Computed values

| formula | case | functional | remark | result |
|---|---|---|---|---|
| NH₂/NH-terminated a-Si₃N₄ (4.3 NH₂ nm⁻², 4.3 NH nm⁻²) | etch step (*N)3Si(NH2) + HF(g) + H2O(g) → (*N)2SiF(NH2) + *NH + H2O(g) (HF breaking the Si-N back bond, with H2O as the proton's relay), at the Si that starts bonded to N at 1.72, N at 1.75, N at 1.77 and N at 1.77 Å, whose 1.77 Å bond breaks, 1.16 nm² cell | rev-vdW-DF2//r2SCAN+rVV10 | r2SCAN+rVV10 missed its lab check on barriers; a higher saddle may lie on the way; a lower path may exist; its edge-sharing tetrahedra may be unusually reactive; one patch of a glass that a learned potential made; one site of one small amorphous model; the product has a lower form; the surface is metastable, as it has a lower form | reverse activation barrier with respect to the adsorbed final state 1.78 eV |
| an O vacancy near the interface of GeO2 on Ge(001) (model 2) | 1.5 Å into the Ge from interface 1, total charge 0, reaction: Ge-Ge + H2O → Ge-OH + H-Ge | RPBE | one path at one site in one model; the products have a lower arrangement; not checked against measurements | back-reaction barrier, E_b,rev 0.55 eV; total-energy change from initial to final state 1.64 eV |
| Si(110):H (1 H per top Si) | etch step (*Si)Si(OH)3 + H2O(g) → *SiH + Si(OH)4(g) (H2O breaking the last Si-Si back bond; once the site has reacted with 2 H2O), 1.25 nm² cell | HSE06-D3(BJ)//r2SCAN+rVV10 with a CCSD(T) cluster correction | r2SCAN+rVV10 missed its lab check on barriers; may include the relief of strain in an etched pit | reverse activation barrier with respect to the adsorbed final state 3.64 eV |
| fluorinated wurtzite ZnO(10-10), with 11.9 F per nm² | ligand transfer F* + SiF3Cl → Cl* + SiF4, which hands Cl to a top Zn atom (originally bonded to 4 F and 1 O), 1.34 nm² cell | ωB97M-V//r2SCAN+rVV10 | r2SCAN+rVV10 missed its lab check on barriers; a higher saddle may lie on the way; other bonds change too; the saddle covers only a later part of the step; the saddle covers only part of the step; the saddle may be that of another motion; the surface is metastable, as it has a lower form | reverse activation barrier relative to an intermediate 1.05 eV |
| an O vacancy near the interface of SiO2 on relaxed Si0.5Ge0.5(001) | 0.1 Å into the Si0.5Ge0.5 from interface 1, total charge 0, reaction: Si-Si + H2 → Si-H + H-Si | r2SCAN+rVV10 | one path at one site in one model; not checked against measurements | back-reaction barrier, E_b,rev 1.71 eV |